Computed values

We ran r²SCAN on a (001)-oriented orthorhombic LaTiO$_{3}$ surface (terminated by 2 O, with O beneath) and found that its outward shift δz of outer O atoms with respect to mid-slab is -0.28 Å.

When the (001) surface of Rb2S5 in P212121 (ending in Rb over S) is calculated with r2SCAN+rVV10, the outward shift δz of outer Rb atoms with respect to mid-slab is 0.00 Å.

We ran r²SCAN on the (001) surface of Sr6Ge5N2 in Pmmn (ending in 2 Sr over Ge) and found that its outward shift δz of outer Sr atoms with respect to mid-slab is -0.26 Å.

We ran r2SCAN+rVV10 on a (010)-oriented H6 Ir1 Na2 O6 surface in P$\bar{1}$ (H-terminated, with O beneath) and found that its outward shift δz of outer H atoms with respect to mid-slab is 0.33 Å.

We ran r²SCAN on a (100)-oriented Cu6 Ga1 O8 surface in Fm$\bar{3}$m (terminated by a half layer of Cu$_{2}$Ga, with 2 O beneath) and found that its outward shift δz of outer Cu atoms with respect to mid-slab is -0.66 Å and its outward shift δz of outer Ga atoms with respect to mid-slab is -0.43 Å.

When a (110)-oriented N2 Ti1 Zn1 surface in I$\bar{4}$2d (N2 Ti1 Zn1-terminated, with N2 Ti1 Zn1 beneath) is calculated with r²SCAN, the outward shift δz of outer N atoms with respect to mid-slab is -0.04 Å, the outward shift δz of outer Zn atoms with respect to mid-slab is -0.30 Å and the outward shift δz of outer Ti atoms with respect to mid-slab is 0.02 Å.

We ran r²SCAN on the (100) surface of NaIn in Fd-3m (ending in half a plane of NaIn over NaIn) and found that its outward shift δz of outer Na atoms with respect to mid-slab is 0.27 Å and its outward shift δz of outer In atoms with respect to mid-slab is -0.20 Å.

We ran r2SCAN+rVV10 on a (010)-oriented Ba2 Cl7 Gd1 surface in P2$_{1}$/c (Cl-terminated, with Ba beneath) and found that its outward shift δz of outer Cl atoms with respect to mid-slab is -0.03 Å.

When a (210)-oriented Al4 As1 Sb3 surface in P$\bar{4}$3m (terminated by a half layer of SbAs, with Al beneath) is calculated with r2SCAN+rVV10, the outward shift δz of outer Sb atoms with respect to mid-slab is 0.07 Å and the outward shift δz of outer As atoms with respect to mid-slab is -0.12 Å.

When a (11$\bar{1}$)-oriented B2 Mg1 O16 S4 surface in C2/c (O-terminated, with O, O, S and MgO beneath) is calculated with r²SCAN, the outward shift δz of outer O atoms with respect to mid-slab is 1.08 Å.

We ran r²SCAN on a (112)-oriented Al1 H4 Na1 surface in I4$_{1}$/a (H-terminated, with H beneath) and found that its outward shift δz of outer H atoms with respect to mid-slab is 0.17 Å.

We ran r²SCAN on a (100)-oriented monoclinic CaGa$_{2}$O$_{4}$ surface (O-terminated, with Ca beneath) and found that its outward shift δz of outer O atoms with respect to mid-slab is -0.42 Å.

When a (001)-oriented B3 Co1 Mo3 surface in Cmcm (terminated by a half layer of Co, with MoB beneath) is calculated with r²SCAN, the outward shift δz of outer Co atoms with respect to mid-slab is -0.20 Å.

We ran r2SCAN+rVV10 on the (100) surface of Cr2TiTe4 in C2/m (ending in half a plane of Ti over Te) and found that its outward shift δz of outer Ti atoms with respect to mid-slab is -0.28 Å.

When the (100) surface of NiIrO4 in I41md (ending in O over NiIrO2) is calculated with r²SCAN, the outward shift δz of outer O atoms with respect to mid-slab is 0.06 Å.

When a (100)-oriented layered perovskite Rb$_{2}$MgF$_{4}$ surface (Rb$_{2}$MgF$_{4}$-terminated, with Rb$_{2}$MgF$_{4}$ beneath) is calculated with r²SCAN, the outward shift δz of outer Mg atoms with respect to mid-slab is -0.14 Å, the outward shift δz of outer F atoms with respect to mid-slab is -0.02 Å and the outward shift δz of outer Rb atoms with respect to mid-slab is -0.01 Å.